DFT results

- Pb2Sb2S5 (Pnma): r2SCAN+rVV10 energy above hull 8 meV/atom, cohesive energy 3.50 eV/atom, density 6.02 g/cm³, formation energy with spin-orbit coupling -0.422 eV/atom [measured: Pb2Sb2S5 (phase not stated): density = 5.62 g/cm³]
- Ag4HfTe4 (#121): r2SCAN+rVV10 hole mass (in the ab plane) 0.87 m_e, hole mass (along c) 3.8 m_e
- SrAuZn2Sn (#44): DFT-r2SCAN volume 22 Å³ per atom
- Zr6CN3 (#146): DFT-r2SCAN plasma frequency 2.55 eV, rms Fermi velocity 2.43 ×10⁵ m/s, resistivity times mean free path 20.3 ×10⁻¹⁶ Ω m², lowest plasma frequency 2.52 eV, highest plasma frequency 2.56 eV, resistivity times mean free path along best axis 20.1 ×10⁻¹⁶ Ω m²
- Y6C3OS2 (C2/m): DFT-r2SCAN nearest neighbours (Y–C) 2.45 Å, nearest neighbours (Y–O) 2.65 Å, nearest neighbours (Y–S) 2.74 Å
- CaMgB14 (#74): DFT-r2SCAN shear modulus 211 GPa, Young's modulus 461 GPa, Poisson ratio 0.09, density 2.75 g/cm³, hydrostatic bulk modulus 188 GPa, universal anisotropy index 0.05
- Ba4HfRu3O12 (#166): DFT-r2SCAN electron density of states mass 5.8 m_e, effective density of conduction states at 300 K 3.5e+20 per cm³, distance to the next conduction band of its spin 0.00 eV, hole mass 8.2 m_e, hole density of states mass 8.9 m_e, effective density of valence states at 300 K 6.6e+20 per cm³
- KNa2YSi6O15 (#74): DFT-HSE06 computed least direct gap 6.86 eV, computed band gap with spin-orbit coupling 6.71 eV